## Li2PtSi3 in P63/mmc, (20-23) surface
r²SCAN results
surface energy: 1.12 J/m²

## Mn4B6O13 in I-43m, (411) surface
r²SCAN+U results
remark: may be polar
surface energy: 1.32 J/m²

## CaOs9Pt3Sb36Sr2 in No. 147, (02-21) face
r²SCAN results
surface energy: 0.98 J/m²

## Ba2CdNbO6 in No. 225, (331) face
r²SCAN results
surface energy: 0.69 J/m²

## ErFeC in P42/mmc, (102) surface
r²SCAN results
surface energy: 1.60 J/m²

## ordered ZnTe0.75S0.25 in No. 31, (210) face
r²SCAN results
surface energy: 0.30 J/m²

## FePtSb6 in No. 201, (301) face, NM calculation
r²SCAN results
surface energy: 0.98 J/m²

## Nb3O6Th in No. 182, (11-22) face
r²SCAN results
surface energy: 1.41 J/m²

## CoO2 in Pbcn, (111) surface
r²SCAN results
surface energy: 1.43 J/m²

## C2H4B7N7 in No. 6, (001) face
r²SCAN+rVV10 results
surface energy: 0.17 J/m²

## Ga8O15Sn2 in No. 15, (100) face
r²SCAN results
remark: perhaps lowered by a distortion
surface energy: 0.21 J/m²

## YInO3 in P63cm, (21-30) surface
r²SCAN results
surface energy: 1.18 J/m²

## Cu9Ga2Zn7 in No. 162, (21-30) face
r²SCAN results
surface energy: 1.36 J/m²

## BIr2 in No. 194, (10-10) face
r²SCAN results
surface energy: 2.13 J/m²

## AgCs in No. 225, (100) face
r²SCAN+rVV10 results
surface energy: 0.14 J/m²

## AuGaMg in No. 62, (110) face
r²SCAN results
surface energy: 0.91 J/m²

## AuHfLu2Tl3Zr in No. 99, (104) face
r²SCAN results
surface energy: 1.00 J/m²

## BH2P in No. 156, (0001) face
r²SCAN+rVV10 results
surface energy: 0.18 J/m²

## As2S3Tm3 in No. 139, (001) face
r²SCAN results
surface energy: 0.76 J/m²

## TlSc3Te5 in C2/m, (20-1) surface
r²SCAN results
surface energy: 0.37 J/m²

## B4NZr3 in No. 187, (10-16) face
r²SCAN results
surface energy: 2.71 J/m²

## TaZn3 in No. 221, (310) face
r²SCAN results
surface energy: 2.16 J/m²

## Ho2Pt in No. 62, (010) face
r²SCAN results
surface energy: 1.17 J/m²

## BC2F13OS in No. 1, (111) face
r²SCAN+D4 results
surface energy: 0.07 J/m²